Calculated properties

With DD-PBE0 on HSE06 geometries, we obtain for the Va<sub>O</sub>–Va<sub>Al</sub> pair in θ-aluminum(III) oxide in C2/m (charge 0, spin 1/2, on the Al site with 4 O at a mean 1.77 Å and the O site with 3 Al at a mean 1.83 Å, about Cs symmetry, nucleus: Al with 4 O at 1.73 to 1.80 Å, 3.21 Å from the atom with the most spin) (remark: the isotropic part lacks core polarization) an isotropic ²⁷Al HFCC of -0.39 MHz and a b(²⁷Al) = (A<sub>∥</sub> − A<sub>iso</sub>)/2 of 0.60 MHz.